Calculations on W2Ir2PtB5 (tungsten iridium platinum boride) [Imm2] with r2SCAN meta-GGA yield a reflectance dip wavelength of 530 nm and a reflectance at the local minimum of the reflection spectrum of 46 %.
With r2SCAN+rVV10, we obtain for Y10C3Bi4 [I4/mmm] a reflectance dip wavelength of 560 nm and a reflectance at the local minimum of the reflection spectrum of 26 %.